DFT results

Within PBEsol + Boltzmann transport with a constant mean free path, SrCo2Al9 (P6/mmm) (r2SCAN structure) (remark: the same calculation in r2SCAN missed its lab check) is found to have an ordinary low-field Hall coefficient RH for B ∥ a at 295 K (negative for electrons) of 12.7 ×10⁻¹⁰ m³/C, a low-field ordinary Hall coefficient RH at 295 K for B ∥ c of 6.49 ×10⁻¹⁰ m³/C and an ordinary RH at 295 K (low-field limit, directional average, negative if electron-like) of 10.6 ×10⁻¹⁰ m³/C. Within RPBE + Boltzmann transport with electron-phonon scattering, ScCu2 (I4/mmm) (remark: the same calculation in r2SCAN missed its lab check on Hall coefficients for a constant mean free path) is found to have an ordinary low-field Hall coefficient RH for B ∥ a at 295 K (negative for electrons) of -2.39 ×10⁻¹⁰ m³/C, a low-field ordinary Hall coefficient RH at 295 K for B ∥ c of 1.38 ×10⁻¹⁰ m³/C, an ordinary RH at 295 K (low-field limit, directional average, negative if electron-like) of -1.13 ×10⁻¹⁰ m³/C and a lattice-scattering-limited Hall mobility at 295 K based on averages over directions of 9.3 cm2/V·s.